r²SCAN+rVV10 run on CsVOF3 (Pbam) finished: compression modulus = 39 GPa
r²SCAN+rVV10 run on orthorhombic FeSi2, spin-unpolarized finished: calculated density = 5.10 g cm⁻³, energy of cohesion = 5.16 eV per atom; vs measured: FeSi2 (β, Cmce): density = 4.93 g/cm³ (300 K)